Calculated properties

Formula & Symmetry & Case & Functional & Remark & Result \\
\hline
tetradymite-type Sb$_2$SeTe$_2$ & - & lead-on-antimony substitution, 1 out of 14 & HSE06+D3(BJ) & doubtful: it includes the strain energy of another functional's geometry & substitutional energy -0.17 eV \\
L12 Pt$_3$In & - & copper-on-platinum substitution, 1 out of 24 & r²SCAN & - & substitutional energy 0.12 eV \\
monoclinic Ga$_4$Al$_4$N$_7$As & Cm & - & MS-B86bl & - & density of states N(E) averaged over approximately E$_F$ ± 0.4 eV 0.035 states/eV per atom \\
rhombohedral In$_3$AlSb$_4$ & R3m & tellurium-on-antimony substitution (site 4 of 4), 1 out of 16 & GGA-PBEsol & doubtful & substitutional energy -0.01 eV \\
cubic CaWF$_6$(0 0 1) surface & Fm$\bar{3}$m & film 12.6 angstroms in thickness & PET-MAD-S 1.6 (machine-learned potential) & - & surface energy γ 0.26 J m⁻² \\
LaRu2Ge2 & I4/mmm & (100) surface, 8.5 Å film & WC & - & workfunction 3.91 eV \\
D024 ZrPt$_3$ & - & yttrium-on-zirconium substitution (site 2 of 2), 1 out of 8 & HISS & - & density of states N(E) averaged over approximately E$_F$ ± 0.4 eV 0.222 states/eV per atom \\
triclinic SnSi$_3$ & P1 & neutral tin-site vacancy (site 1 of 2), calculated in a cell of 32 atoms & r²SCAN & - & calculated energy separation between the highest filled and lowest empty states 0.000 eV \\
tetragonal Nb$_5$Se$_4$ & I4/m & gold-on-niobium substitution (12-fold site), 1 out of 15 & GGA-PBEsol & - & substitutional energy 0.81 eV \\
BaCaPb4 & Pnma & - & MS-PBEl & doubtful: it includes the strain energy of another functional's geometry & BaPb$_2$–CaPb$_2$ mixing energy (Pnma endmembers as reference) 21.59 meV/atom \\
tetragonal V$_2$CrCo & P4/mmm & iron-on-cobalt substitution, 1 out of 8 & r²SCAN & doubtful & substitutional energy 0.30 eV \\
tetragonal BaZn$_2$AlSn(1 0 0) surface & I4mm & film 4.6 angstroms in thickness & r²SCAN & - & workfunction 3.44 eV \\